Calculated properties

Ca2CrF6 (Imma) by PBE => net magnetization 0.00 μB per atom
SrTaO2N (Pmc2_1) by DD-r2SCANH with spin-orbit coupling => lowest direct band-to-band transition energy minus band gap in DD-r2SCANH 0.04 eV
GdZrReB6 (Pmma) by r²SCAN => average volume per atom 10.4 Å³/atom
La4NiMn3O12 (R-3) by r2SCAN+rVV10 => formation enthalpy -3.00 eV atom⁻¹